Computed values

DFT (r2SCAN) run on NaMg3(CO3)4 [R32] finished: theoretical band gap in the semiconducting spin channel = 6.11 eV
DFT (r2SCAN) run on Cs2SrNpO6 [Fm-3m, cubic] finished: theoretical band gap in the semiconducting spin channel = 1.58 eV